DFT results

α-quartz SiO2 (P3221), Mg on Si's site next to interstitial K, charge 0, spin 1/2, about C1 symmetry, nucleus: K with 9 O at 2.43 to 3.07 Å and 1 Mg at 2.78 Å, part of the defect, 4.28 Å from the atom with the most spin / r²SCAN on HSE06 geometries (remark: HSE06, which gave the structure, may spread the hole too far) / quadrupole coupling eQVzz/h of ³⁹K -3.13 MHz / net spin on the atom (in its Voronoi cell) 0.006 electrons